First-principles data

Crystal & Case & Theory & Remark & ZPE correction to the forward barrier (H) [eV] & Forward-barrier shift from zero-point motion with deuterium [eV] & ΔZPE of the reverse barrier with hydrogen [eV] & Change in reverse barrier height due to zero-point energy, D case [eV] & ZPE correction to the reaction energy (H) [eV] & ZPE(final state) − ZPE(initial state), D isotope [eV] \\
\hline
O vacancy close to the Si(001)/SiO2 interface & 0.0 Å into the Si from interface 1, total charge 0, reaction: Si-Si + H2O → Si-OH + H-Si & r2SCAN & one path at one site in one model; may include a change elsewhere in the stack; an end point may not be fully relaxed; only H's modes are counted, with one too many at the saddle; not checked against measurements & -0.114 & -0.081 & -0.023 & -0.016 & -0.092 & -0.065 \\